Simulation summary

amorphous InGaZnO4 of low density (4.75 g/cm³), Ga atom (bonded to 4 O; 3.95 Å from the defect) at interstitial H (charge -1; as a hydroxyl; nearest metals Zn at 2.5 Å, Zn at 2.5 Å, Zn at 3.2 Å, Ga at 3.6 Å and In at 3.6 Å) by LAK on r2SCAN geometries (remark: such values missed their lab check; a learned potential made the glass; metals trap two of the electrons, and in HSE06 such forms are almost never as stable as charge +1) → ⁷¹Ga quadrupolar coupling constant C_Q 28.8 MHz